First-principles data

When CdCl₂ [R3̄m, No. 166] is calculated with HSE06+D3, the ΔEf is -1.30 eV/atom. As measured, it has a formation enthalpy of -389 kJ/mol (C19, 298 K).
When Ti₂BO [Cmcm, No. 63] is calculated with DFT-r2SCAN, the ΔEf is -1.83 eV/atom.